Computed values

At the r2SCAN+SOC level, a Rh3Cu(11-20) slab (R-3m, no. 166) (6.7 Å thick layer) shows a work function of 4.6 eV.
According to r2SCAN, neutral Al_Ga (site 5 of 6) in Ga6AlBAs8 (Pm, no. 6) (64-atom supercell, referenced to the pure elements) has a formation energy of -0.3 eV.
According to MACE-MPA-0 (machine-learned potential), ordered CdAl1.5In0.5O4 (R-3m, no. 166) has a formation energy of -2.3 eV/atom.
According to r2SCAN, Mo5WAl8 (Amm2) has a volume of 15 Å³/atom.
According to rev-vdW-DF2, CaMg5As4 (P-3m1, no. 164) has a calculated band gap of 1.0 eV.
According to PBEsol, a NiAs-type titanium monoselenide(11-20) slab (5.0 Å thick layer) has a work function of 3.9 eV.
According to HSE06+D3(BJ), a sheet of Pt2STe3 (C2/m) (1 layer) has an electron affinity of 4.2 eV.
At the PBEsol level, La2CuAuIn6 (Amm2, no. 38) shows a density of 8.481 g/cm³, a mean distance to the nearest neighbour of 2.737 Å, a lattice constant a of 6.455 Å, a lattice constant b of 6.429 Å, a lattice constant c of 11.58 Å and a mean distance from Cu to its 5 nearest neighbours of 2.580 Å.
According to Stillinger-Weber (force field), Cd4Zn2S3Te3 (Cm) has a bulk modulus of 58 GPa.
At the PBEsol level, neutral V_Ag in Ca2AgO6At (R3, no. 146) (supercell of 40 atoms) (remark: doubtful) shows a net spin moment of the cell of 0.313 μB and a largest spin moment on one atom of 0.045 μB.
At the HSE06 level, W_Y in β-yttrium disilicate (C2/m, no. 12) (1 of 6 replaced) shows a calculated widest gap near the Fermi level of 3.364 eV, a calculated gap between filled and empty levels of 2.987 eV and a net spin moment of the cell of 3 μB.
At the r2SCAN+rVV10 level, a Rb2CdF4(0 0 1) slab (I4/mmm, no. 139) (6.9 Å thick layer) shows an ionization energy of 5.9 eV.